First-principles data

crystal & case & method & remark & isotropic ¹⁷O hyperfine coupling [MHz] & principal ¹⁷O hyperfine value (smallest in size) [MHz] & principal ¹⁷O hyperfine value (middle in size) [MHz] & principal ¹⁷O hyperfine value (largest in size) [MHz] \\
\hline
amorphous InGaZnO4 of low density (4.75 g/cm³) & O atom (neighbours Ga at 1.83 Å (which has 3 O), In at 2.13 Å (5 O), In at 2.15 Å (6 O); 2.91 Å from the defect) at an O vacancy (charge +1; the missing O was bonded to 2 Ga and 1 Zn; nearest metals Ga at 1.7 Å, Ga at 1.9 Å, Zn at 2.3 Å, Ga at 3.6 Å and In at 3.8 Å) & r²SCAN & not checked against measurements; a learned potential made the glass; this form is never the stable one in HSE06 & -36.5 & -23.7 & -23.9 & -62.0 \\